Simulation summary

crystal & case & method & remark & ionization potential [eV] \\
\hline
platinum disulfide & atomically thin sheet & DFT-PBEsol & - & 6.33 \\
Zr2SSe3 & sheet & DFT-PBEsol & - & 6.42 \\
zinc chloride & atomically thin sheet & AM05 & - & 7.87 \\
Mo2Te3S & sheet & optB88-vdW & doubtful & 4.81 \\
ordered Hf$_{0.5}$Zr$_{0.5}$Se$_{2}$ & atomically thin sheet, biaxial in-plane strain ε = +3% & DFT (LDA) & - & 5.89 \\
BiSb$_{3}$Te$_{6}$ & atomically thin sheet & DFT (LDA) & - & 5.27 \\
thallium gallium telluride & atomically thin sheet, uniaxial strain ε$_{yy}$ = +1.5%, y in-plane and ⊥ shortest lattice vector & revPBE & doubtful & 4.60 \\
SnPtS4 & sheet & DFT-PBE & - & 6.14 \\
Sb$_{6}$STe$_{8}$ & atomically thin sheet, biaxial in-plane strain ε = +2.4% & AM05 & - & 5.11 \\
GeSb$_{2}$SeTe$_{3}$ & atomically thin sheet, biaxial in-plane strain ε = +0.5% & HSE06@PBE & doubtful & 4.80 \\
ordered Hf$_{0.75}$Ti$_{0.25}$S$_{2}$ & atomically thin sheet, biaxial in-plane strain ε = +1% & HSE06+D3(BJ) & - & 6.84 \\
palladium selenite & atomically thin sheet & DFT-HSE06 & - & 6.53 \\
platinum diselenide & atomically thin sheet, biaxial in-plane strain ε = +1.2% & DFT-PBE & - & 5.70 \\
BiSbS$_{3}$ & atomically thin sheet, biaxial in-plane strain ε = +0.8% & DFT-PBE & - & 6.26 \\
Sb$_{2}$SeTe$_{2}$ & atomically thin sheet, uniaxially strained by +1% along a shortest lattice vector & HSE06@PBE & doubtful & 5.55 \\
ordered In$_{0.5}$Ga$_{0.5}$Se & atomically thin sheet & DFT (LDA) & doubtful & 5.88 \\